Calculated properties

Crystal; Symmetry; Case; Functional; Remark; Isotropic ²⁹Si hyperfine parameter A_iso [MHz]; Silicon-29 dipolar hyperfine coupling constant (A∥ − A_iso)/2 [MHz]
4H-SiC; #186; F dopant on a C site next to a vanadium dopant on a Si site, 4H polytype, charge +3, spin 1/2, on the quasi-cubic site of C and the quasi-cubic site of Si, about C1 symmetry, nucleus: Si with 4 C at 1.85 to 1.95 Å and 1 V at 2.58 Å, 2.58 Å from the atom with the most spin; PBEsol on HSE06 geometries; the isotropic part lacks core polarization; -14.8; 0.35